DFT results

compound & system & method & remark & result \\
\hline
an O vacancy near the interface of SiO2 on the polar faces of Al0.25Ga0.75N & 2.6 Å into the amorphous SiO2 from interface 1, the metal face, (0001), of Al0.25Ga0.75N against SiO2, at a site bonded to 2 Si & TASK & one site in one model; the same calculation in HSE06 missed its lab check & (+2/0) charge transition level above the VBM of Al$_{0.25}$Ga$_{0.75}$N 1.08 eV \\
interstitial H atom near the interface of Al$_2$O$_3$ with Al$_{0.25}$Ga$_{0.75}$N(0001) & 5.0 Å into the Al0.25Ga0.75N from interface 2, the N face, (000-1), of Al0.25Ga0.75N against Al2O3, bonded to 1 N at charge +1, bonded to 2 Al + 1 Ga at charge -1 & r²SCAN & one site in one model; the same calculation in HSE06 missed its lab check & (+1/-1) charge transition level above the VBM of Al$_{0.25}$Ga$_{0.75}$N 2.55 eV \\
a Si dangling bond (backed by three N) with P in place of the Si near the interface of Si3N4 on the polar faces of Al0.25Ga0.75N & 5.1 Å into the amorphous Si3N4 from interface 2, the N face, (000-1), of Al0.25Ga0.75N against Si3N4 & r²SCAN & one site in one model; a metastable level in HSE06; the glass itself may hold the carrier; the defect moves or rebonds away from this site; a nearby site is lower; a lower state of another sort isn't counted; the same calculation in HSE06 missed its lab check & (+2/+1) charge transition level above the VBM of Al$_{0.25}$Ga$_{0.75}$N 0.83 eV \\